First-principles data

formula  system  method  remark  principal ¹⁷⁷Hf hyperfine value (smallest in size) [MHz]  principal ¹⁷⁷Hf hyperfine value (middle in size) [MHz]  principal ¹⁷⁷Hf hyperfine value (largest in size) [MHz]
baddeleyite-type hafnium dioxide  defect pair of a missing O atom and a missing O atom, charge -1, spin 1/2, on the O site with 4 Hf at a mean 2.20 Å and the O site with 4 Hf at a mean 2.20 Å, about Ci symmetry, nucleus: Hf with 5 O at 2.05 to 2.25 Å, with the most spin, mean of 2 alike  HSE  hardly checked against measurements for such a metal; the orbital term is left out, and may be large; the isotropic part lacks core polarization  1.02  16.9  23.9